{"formula": "GeN2OSi", "sg": "No. 8", "case": "-1.5% biaxial strain in the (001) plane, other dimensions held", "xc": "MACE-MPA-0 (machine-learned potential)", "E_strained − E_unstrained [meV atom⁻¹]": 5.579, "avg. in-plane stress (+ = tension) [GPa]": -4.533}
{"formula": "Bi2FeO6Ru", "sg": "No. 146", "case": "+3% biaxial strain in the (0001) plane, other dimensions held", "xc": "MACE-MPA-0 (machine-learned potential)", "remark": "doubtful: the reference from which the result counts may be unsound", "E_strained − E_unstrained [meV atom⁻¹]": 8.307}
{"formula": "AlInO3", "sg": "No. 161", "case": "+4.5% biaxial strain in the (0001) plane", "xc": "PBE", "E_strained − E_unstrained [meV atom⁻¹]": 52.59, "avg. in-plane stress (+ = tension) [GPa]": 16.97}
{"formula": "CaZn3O4", "sg": "Amm2", "case": "+2% biaxial strain in the (010) plane, other dimensions held", "xc": "r²SCAN", "remark": "doubtful", "E_strained − E_unstrained [meV atom⁻¹]": 9.297}